First-principles data

- Cl/Si(001)-(2×1) with rebonded SB-type steps, reaction Si2H6(g) + Cl* → SiH3* + SiH3Cl(g) (exchange with a surface group; the two bonds swap partners) at a surface Si atom that is rebonded to a step, slab model with a 4.73 nm² lateral cell: HSE06-D3(BJ)//r2SCAN+rVV10 with a CCSD(T) cluster correction (remark: not checked against measurements; other bonds change too; the product isn't quite the equation's) backward barrier from the adsorbed products 0.73 eV